Computed values

## CsBr (cesium bromide) (#194), in the unit cell of CsI
PET-OMat-S (machine-learned potential) results
frequency of the lowest Γ-point optical mode (negative values denote imaginary frequencies): 14.46 cm^-1

## LuRu2P2 (#139)
hybrid DFT (HSE06) results
frequency of the lowest Γ-point optical mode (negative values denote imaginary frequencies): 94.91 cm^-1